When the bromine interstitial (Brᵢ) in a-ZrAlO (atomic ratio Zr:Al:O = 18.2:18.2:63.6) is calculated with hybrid DFT (HSE06) (remark: this method missed its lab check; a learned potential made the glass; often inside a band), the standard deviation of the site distribution of vertical levels for the 0 to +1 transition, referenced to the valence band top is 0.24 eV.
When amorphous titanium lead oxide (Pb/(Ti+Pb) = 0.38) is calculated with r²SCAN with HSE06's shift (remark: a learned potential made the glass), the computed optical band gap (Tauc) is 3.591 eV and the n (λ = 633 nm) is 2.373.
We ran r²SCAN with HSE06's shift on a-S-Ge-Te (32 at.% Ge and 29 at.% Te, balance S) (remark: a learned potential made the glass) and found that its n (λ = 1550 nm) is 2.881.
When a-Se-Ge (18 at.% Ge, balance Se) is calculated with r²SCAN+rVV10 (remark: a learned potential made the glass), the cv (harmonic, 500 K) is 0.314 J/g·K and the cv (harmonic, 600 K) is 0.316 J/g·K.
We ran DFT (r2SCAN) on interstitial Zn in amorphous TiO2 (mean over sites, Fermi level at the valence band's top, against hcp Zn) (remark: the same calculation in HSE06 failed its lab check; a learned potential made the glass) and found that its formation energy of the +2 charge state is -4.86 eV, its formation energy of the +1 charge state is -2.14 eV and its formation energy of the 0 charge state is 0.82 eV.
When amorphous Hf0.5La0.29Zr0.21OxNy (N/(N+O) = 0.17) is calculated with r²SCAN with HSE06's shift (remark: a learned potential made the glass), the computed optical band gap (Tauc) is 3.892 eV and the n (λ = 633 nm) is 2.238.
When amorphous titanium zirconium magnesium oxide (Zr/(Ti+Zr+Mg) = 0.28, Mg/(Ti+Zr+Mg) = 0.12) is calculated with r²SCAN+rVV10 (remark: a learned potential made the glass), the cv (harmonic, 100 K) is 0.213 J/g·K, the cv (harmonic, 150 K) is 0.351 J/g·K, the cv (harmonic, 200 K) is 0.461 J/g·K, the cv (harmonic, 250 K) is 0.544 J/g·K, the cv (harmonic, 300 K) is 0.604 J/g·K and the cv (harmonic, 400 K) is 0.682 J/g·K.
When a zinc dopant on a zirconium site (Zn_Zr) in a-ZrO (atomic ratio Zr:O = 33.3:66.7) (site-to-site average) is calculated with hybrid DFT (HSE06) (remark: this method missed its lab check; a learned potential made the glass), the unrelaxed charge transition level from E_VBM, -1 → -2 in the -1 geometry is 3.21 eV, the vertical (Franck–Condon) -1 → -2 transition level below the CBM is 2.05 eV, the unrelaxed charge transition level from E_VBM, -2 → -1 in the -2 geometry is 0.29 eV and the vertical (Franck–Condon) -2 → -1 transition level below the CBM is 4.97 eV.
We ran r²SCAN+rVV10 on amorphous silicon strontium aluminum oxide (Sr/(Si+Sr+Al) = 0.24, Al/(Si+Sr+Al) = 0.19) (remark: a learned potential made the glass) and found that its 300 K min. thermal conductivity (Cahill-Pohl) is 0.94 W/m·K, its high-T Cahill-Watson-Pohl minimum thermal conductivity is 1.1 W/m·K, its longitudinal sound velocity is 5.26 km/s and its S-wave velocity is 2.97 km/s.
We ran DFT (r2SCAN) on amorphous Ti-Al-B alloy (25 at.% Al and 6 at.% B, balance Ti) (remark: a learned potential made the glass; some cells are partly ordered; this method failed its lab check) and found that its total thermal conductivity κ_tot at 600 K is 7.99 W/m·K.
We ran hybrid DFT (HSE06) on the fluorine interstitial (Fᵢ) in a-AlO (atomic ratio Al:O = 40:60) (site-to-site average) (remark: this method failed its lab check; a learned potential made the glass) and found that its trap level Et − Ev (0/-1) is 0.90 eV and its trap depth Ec − Et (0/-1) is 4.57 eV.
When a-SiAlMgBON (15.5 at.% Si, 11.5 at.% Al, 10.2 at.% Mg, 7.1 at.% B, 29.6 at.% O and 26.2 at.% N) is calculated with r²SCAN+rVV10 (remark: a learned potential made the glass), the dielectric constant (electronic part) is 3.17 and the ε_static is 8.07.
We ran r²SCAN+rVV10 on a-Al-Sc-La-O (cation ratio Al:Sc:La = 80:12:8) (remark: a learned potential made the glass; this method failed its lab check; its conductivities tend to be low) and found that its Allen-Feldman thermal conductivity at 100 K is 0.487 W/m·K, its Allen-Feldman thermal conductivity at 150 K is 0.753 W/m·K, its Allen-Feldman thermal conductivity at 200 K is 0.954 W/m·K, its Allen-Feldman thermal conductivity at 250 K is 1.10 W/m·K, its Allen-Feldman thermal conductivity at 400 K is 1.35 W/m·K and its Allen-Feldman thermal conductivity at 500 K is 1.43 W/m·K.
We ran a learned potential on a-SiYLaON (18.4 at.% Si, 15.7 at.% Y, 4.2 at.% La, 51.1 at.% O and 10.5 at.% N) and found that its density is 4.238 g/cm³, its number density n is 73.588 atoms/nm³ and its mean coordination number (CN) of cations is 5.427.
When a-Te-Sb-Ge (9 at.% Sb and 8 at.% Ge, balance Te) is calculated with r²SCAN+rVV10 (remark: a learned potential made the glass; this method failed its lab check; its conductivities tend to be low), the Allen-Feldman thermal conductivity at 600 K is 0.144 W/m·K.
When B on Si's site in amorphous Si4O5N2 (mean over sites) is calculated with hybrid DFT (HSE06) (remark: this method failed its lab check in oxides; a learned potential made the glass; HSE06 spreads holes too much in silica; the carrier often lies away from the defect), the trap level Et − Ev (0/-1) is 1.61 eV and the trap depth Ec − Et (0/-1) is 3.85 eV.
When a-SiBON (30.4 at.% Si, 9.6 at.% B, 30 at.% O and 30 at.% N) is calculated with r²SCAN+rVV10 (remark: a learned potential made the glass), the cv (harmonic, 500 K) is 1.01 J/g·K and the cv (harmonic, 600 K) is 1.09 J/g·K.
When a-AlHfON (24.4 at.% Al, 14.9 at.% Hf, 49.2 at.% O and 11.5 at.% N) is calculated with r²SCAN+rVV10 (remark: a learned potential made the glass), the density is 6.09 g/cm³.
We ran r²SCAN with HSE06's shift on a-ZTO (Sn:Zn = 68:32) (remark: a learned potential made the glass) and found that its computed optical band gap (Tauc) is 2.157 eV and its n (λ = 633 nm) is 2.068.
We ran a learned potential on amorphous Al46Si40Ta14 oxynitride with 13% N and found that its density is 3.493 g/cm³, its number density n is 75.336 atoms/nm³ and its mean coordination number (CN) of cations is 4.288.
When amorphous tantalum hafnium niobium oxide (Hf/(Ta+Hf+Nb) = 0.19, Nb/(Ta+Hf+Nb) = 0.08) is calculated with r²SCAN+rVV10 (remark: a learned potential made the glass), the dielectric constant (electronic part) is 4.38 and the ε_static is 19.5.
When amorphous silicon lanthanum aluminum oxide (La/(Si+La+Al) = 0.14, Al/(Si+La+Al) = 0.13) is calculated with hybrid DFT (HSE06) (remark: a learned potential made the glass), the computed Eg including tail states is 5.833 eV.
When a-ITZO (Sn:Zn:In = 63:26:11) is calculated with r²SCAN+rVV10 (remark: a learned potential made the glass), the cv (harmonic, 100 K) is 0.170 J/g·K, the cv (harmonic, 150 K) is 0.250 J/g·K, the cv (harmonic, 200 K) is 0.311 J/g·K, the cv (harmonic, 250 K) is 0.357 J/g·K, the cv (harmonic, 300 K) is 0.391 J/g·K and the cv (harmonic, 400 K) is 0.434 J/g·K.
When a-SiAlZrON (21.9 at.% Si, 13.7 at.% Al, 3.5 at.% Zr, 40.2 at.% O and 20.7 at.% N) is calculated with r²SCAN with HSE06's shift (remark: a learned potential made the glass), the computed optical band gap (Tauc) is 4.298 eV and the n (λ = 633 nm) is 1.800.
When a-B₀.₆₀₈N₀.₃₉₂:H (26 at.% H, ρ = 2.031 g/cm³) is calculated with r²SCAN+rVV10 (remark: a learned potential made the glass), the elastic modulus (E) is 161.582 GPa, the mean coordination number (MCN) is 3.760, the average bond distance is 1.568 Å, the per-atom formation energy is -0.529 eV/atom and the scalar pressure is 2.918 GPa.
We ran r²SCAN+rVV10 on amorphous gallium zinc oxide (Zn/(Ga+Zn) = 0.38) (remark: a learned potential made the glass) and found that its dielectric constant (electronic part) is 3.65 and its ε_static is 12.0.
We ran r²SCAN+rVV10 on a-Ge-Se-S-P (27 at.% Se, 22 at.% S and 12 at.% P, balance Ge) (remark: a learned potential made the glass; its conductivities tend to be high) and found that its 300 K min. thermal conductivity (Cahill-Pohl) is 0.42 W/m·K, its high-T Cahill-Watson-Pohl minimum thermal conductivity is 0.43 W/m·K, its longitudinal sound velocity is 3.12 km/s and its S-wave velocity is 1.77 km/s.
When amorphous tantalum aluminum zirconium silicon oxide (Al/(Ta+Al+Zr+Si) = 0.18, Zr/(Ta+Al+Zr+Si) = 0.18, Si/(Ta+Al+Zr+Si) = 0.05) is calculated with r²SCAN+rVV10 (remark: a learned potential made the glass; this method failed its lab check; its conductivities tend to be low), the thermal conductivity at room temperature from Allen-Feldman theory is 0.742 W/m·K and the thermal diffusivity coefficient at room temperature is 0.330 mm²/s.
When amorphous Al46Hf32Si22 oxide is calculated with r²SCAN+rVV10 (remark: a learned potential made the glass), the cv (harmonic, 500 K) is 0.556 J/g·K and the cv (harmonic, 600 K) is 0.584 J/g·K.
We ran r²SCAN+rVV10 on amorphous hafnium zirconium yttrium titanium oxide (Zr/(Hf+Zr+Y+Ti) = 0.19, Y/(Hf+Zr+Y+Ti) = 0.11, Ti/(Hf+Zr+Y+Ti) = 0.05) (remark: a learned potential made the glass) and found that its 300 K min. thermal conductivity (Cahill-Pohl) is 0.94 W/m·K, its high-T Cahill-Watson-Pohl minimum thermal conductivity is 1.1 W/m·K, its longitudinal sound velocity is 4.97 km/s and its S-wave velocity is 2.59 km/s.
We ran r²SCAN+rVV10 on a-Si₀.₉₃₅N₀.₀₆₅:H (23 at.% H, ρ = 2.150 g/cm³) (remark: a learned potential made the glass) and found that its cv (harmonic, 500 K) is 0.968 J/g·K and its cv (harmonic, 600 K) is 1.01 J/g·K.
We ran DFT (r2SCAN) on a-Si-Ge-Se-S (29 at.% Ge, 22 at.% Se and 19 at.% S, balance Si) (remark: a learned potential made the glass) and found that its static k value is 12.060.